Simulation summary

1. Si8C2Sn5Ge (I-42m): r²SCAN (remark: doubtful: the cell and its end members may not have kept one structure) energy of mixing from Si4CGe3 and Si4CSn3 in the P-4m2 structure 14.21 meV/atom
2. tetragonal Si4CSn2Ge (P-4m2, #115): PET-MAD-S 1.6 (machine-learned potential) energy of mixing from Si4CGe3 and Si4CSn3 in the P-4m2 structure 27.42 meV/atom